Calculations on ScBi<sub>3</sub>Fe<sub>2</sub>O<sub>9</sub> [C2/m, No. 12] with DFT-HSE06 (remark: doubtful) yield a computed E<sub>g</sub> of 0.72 eV.